Computed values

Calculations on VMnP in #62 with DFT (r2SCAN) yield a mean net atomic charge of V from Bader analysis of 1.10 e, a mean net atomic charge of Mn from Bader analysis of 0.35 e and a mean net atomic charge of P from Bader analysis of -1.45 e.